Simulation summary

AlTaO4 (aluminum tantalum oxide) [#119]
functional: r2SCAN meta-GGA
remark: doubtful
mean electron mass: 0.59 m_e